Computed values

HgTeSeS (space group C2/m, No. 12)
functional: r2SCAN+D3(BJ)
formation energy: -0.1 eV/atom

In2Sc3P5 (space group C2/m)
functional: HSE
remark: doubtful: it includes the strain energy of another functional's geometry
formation energy: -0.9 eV/atom

WRu2Zn (space group Fm-3m, No. 225)
functional: revTPSS
formation energy: -0.1 eV/atom

AgCuCdSnSe2S2 (space group P1, No. 1)
functional: DFT-LDA
formation energy: -0.4 eV/atom

VWSe2Te2 (space group P3m1, No. 156)
functional: rVV10
formation energy: -0.3 eV/atom

WV4C5 (space group P-6m2, No. 187)
functional: HSE
remark: doubtful: it includes the strain energy of another functional's geometry
formation energy: -0.2 eV/atom

Al2Te3 (space group Cc)
functional: PET-OMat-S (machine-learned potential)
formation energy: -0.4 eV/atom
experiment: Al2Te3 (phase not stated): formation enthalpy = -78 kcal/mol (298 K, combustion microbomb calorimetry)

TaTi2SiC4 (space group P3m1, No. 156)
functional: PET-OMat-S (machine-learned potential)
formation energy: -0.1 eV/atom